With HSE06+D3(BJ), we obtain for a two-dimensional (2D) nanosheet of BiHfTe (remark: doubtful) a work function φ of 4.63 eV.